the product complex of the gas-phase ligand exchange Sc(N(CH3)2)3 + AlCl3 → Sc(N(CH3)2)2Cl + Al(N(CH3)2)Cl2, singlet by ωB97X-D3(BJ) => Sc-N distance (bond that the reaction breaks) 2.20 Å, Sc-N Mayer bond order (bond that the reaction breaks) 0.49, Al-Cl distance (bond that the reaction breaks) 4.78 Å, Al-Cl Mayer bond order (bond that the reaction breaks) 0.00, Sc-Cl distance (bond that the reaction forms) 2.34 Å, Sc-Cl Mayer bond order (bond that the reaction forms) 1.04